First-principles data

When P on Al's site in wurtzite AlN (space group P63mc) (charge 0, atom: Al with 5 N at 1.94 to 2.06 Å, 4.8 Å from the defect) is calculated with r2SCAN ΔSCF (remark: such values missed their lab check, which had only other elements), the Al 2p core-level shift relative to the perfect crystal is -0.42 eV, the initial-state Al 2p binding-energy shift with respect to the pristine crystal is -0.32 eV and the final-state contribution to the Al 2p core-level shift relative to the perfect crystal is -0.10 eV.